DFT results

compound & space group & case & theory & lowest optical phonon at the zone centre (negative if imaginary) [cm⁻¹] \\
\hline
hcp cobalt & P63/mmc & -2% [1-100] uniaxial strain & GGA-PBEsol & 162.0 \\